Calculated properties

crystal & case & functional & remark & overall barrier to travel 10 Å from the most stable position [eV] \\
\hline
an extra Ni atom in organosilicate glass (SiCOH) with two methyl groups to three Si & charge +1, mean over cells & PBEsol on r2SCAN geometries & not checked against measurements; the glass is a bond-switching model & 0.87 \\
additional Sn atom in porous low-k organosilicate (SiCOH) containing two CH3 groups for every three Si & 0 charge state, average over supercells & PBEsol on r2SCAN geometries & not checked against measurements; the glass is a bond-switching model & 1.91 \\
an extra Zn atom in organosilicate glass (SiCOH) with two methyl groups to three Si & charge 0, mean over cells & DD-PBE0 on r2SCAN geometries & not checked against measurements; the glass is a bond-switching model; a lower path may be missing & 1.06 \\
added Y atom in a-HfO2 & +3 charge state, average over supercells & r2SCAN meta-GGA & not checked against measurements; a learned potential made the glass; a lower path may be missing; the glass settles at the lowest site, which raises the barrier & 5.10 \\